Computed values

Task: estimate the MACE-MPA-0 (machine-learned potential) result for the (10-10) surface of WNi3 (space group P63/mmc) (8.7 Å film).
Answer: surface formation energy 2.17 J m⁻²